compound; symmetry; case; functional; remark; energy of formation [eV]; measured
galena (PbS); Fm-3m; neutral S vacancy, 32-atom cell, Pb-rich; DFT (r2SCAN); -; 1.06; -
tantalum niobium carbide TaNbC₂; R3̄m; neutral niobium monovacancy (VNb), pure-element reservoirs, 28-atom supercell; DFT (r2SCAN); -; 3.87; -
NaLaOSe; R3m; neutral Se vacancy, 28-atom cell, from the pure elements; DFT (PBE); -; 3.52; -
Sn₂Ge₂SSe₃; Pm; neutral selenium monovacancy (VSe) (site 3 of 6), pure-element reservoirs, 32-atom supercell; SCAN; doubtful: it includes the strain energy of another functional's geometry; 2.38; -
H₃AlS₃; P2₁2₁2₁; neutral sulfur monovacancy (VS) (site 1 of 3), pure-element reservoirs, 28-atom supercell; revPBE+D3(BJ); -; 2.31; -
tantalum niobium phosphide TaNbP₂; Imm2; neutral niobium monovacancy (VNb), pure-element reservoirs, 32-atom supercell; DFT (r2SCAN); -; 4.95; -
Li-Ag compound Li₃Ag; Fm3̄m; neutral silver monovacancy (VAg), in the silver-rich limit, using a cell of 32 atoms; PET-OMAD-S (machine-learned potential); -; 0.79; -
molybdenum monophosphide (MoP); Amm2; neutral molybdenum self-interstitial (Moᵢ), 32-atom supercell at +2% equibiaxial strain parallel to (101̄0), P-rich growth conditions; MACE-MPA-0 (machine-learned potential); -; 5.99; -
strontium magnesium selenide SrMgSe₂; R3̄m; neutral magnesium self-interstitial (Mgᵢ), biaxially strained by -1.5% in the (0001) plane ({111} in cubic notation), cell of 28 atoms, elemental reference states; DFT (PBEsol); doubtful; 3.17; -
common salt (NaCl); -; neutral chlorine monovacancy (VCl), in the sodium-rich limit, using a cell of 32 atoms; DFT (PBE); -; 0.92; -
Ti-Ga-Al compound TiGaAl; I4₁md; neutral aluminum monovacancy (VAl) (next to 2 Al, 4 Ga and 6 Ti), pure-element reservoirs, 24-atom supercell; optB88-vdW; doubtful: it includes the strain energy of another functional's geometry; 1.62; -
Ti3Mo3C2P4; P-3m1; neutral Ti interstitial, 48-atom cell, from the pure elements; r²SCAN+D3(BJ)-ATM; -; 3.28; -
TaMo2Cu2Al6; Cm; neutral Al vacancy (next to 6 Al, 2 Cu, 3 Mo and 1 Ta), 33-atom cell, from the pure elements; DFT (r2SCAN); doubtful: it includes the strain energy of another functional's geometry; 2.46; -
Hf₄SSe₆Te; Pm; neutral selenium monovacancy (VSe) (site 2 of 6), pure-element reservoirs, 24-atom supercell; DFT (LDA); doubtful: it includes the strain energy of another functional's geometry; 4.10; -
caesium calcium hydride (CsCaH₃); R3̄m; neutral cesium monovacancy (VCs), biaxial ε∥ = -1%, (111) plane in the ordered lattice's basis, cell size 45 atoms, μi at pure-element values; DFT (LDA); -; 3.87; -
Ta-Al compound TaAl; P4/mmm; neutral tantalum monovacancy (VTa), in the tantalum-rich limit, using a cell of 32 atoms; SevenNet-l3i5 (machine-learned potential); -; 1.76; -
chalcopyrite-type zinc germanium diphosphide; -; neutral zinc-on-germanium antisite (ZnGe), pure-element reservoirs, 32-atom supercell; DFT (r2SCAN); -; 1.11; -
barium strontium tungsten oxide Ba₂SrWO₆; R3̄; neutral tungsten-on-barium antisite (WBa), pure-element reservoirs, 30-atom supercell; DFT (PBEsol); -; 6.50; -
trigonal tellurium; -; neutral vacancy (VTe), pure-element reservoirs, 27-atom supercell; SevenNet-l3i5 (machine-learned potential); -; 0.35; Te (P3121): vacancy formation energy = 0.8 eV (single crystal, approximate, from quenched-in acceptor concentration attributed to vacancies, quenching)
Si₄Ge₃C; P4̄3m; neutral germanium-on-carbon antisite (GeC), pure-element reservoirs, 32-atom supercell; DFT (LDA); -; -1.63; -
Ga₇P₄As₂Sb; P1; neutral copper in an interstitial position (Cuᵢ), pure-element reservoirs, 28-atom supercell; PBEsol+D3(BJ); doubtful: it includes the strain energy of another functional's geometry; 2.16; -
GeSc₂SeTe₃; Imm2; neutral tellurium monovacancy (VTe) (site 1 of 3), pure-element reservoirs, 35-atom supercell; DFT (r2SCAN); doubtful: it includes the strain energy of another functional's geometry; 2.09; -
zirconium titanium silicide ZrTiSi₄; Amm2; neutral silicon monovacancy (VSi) (site 3 of 4), pure-element reservoirs, 30-atom supercell; DFT (r2SCAN); -; 1.48; -
SiGe; Imm2; neutral Si vacancy (site 4 of 5), 30-atom cell, Ge-rich; DFT (PBE); doubtful: it includes the strain energy of another functional's geometry; 2.76; -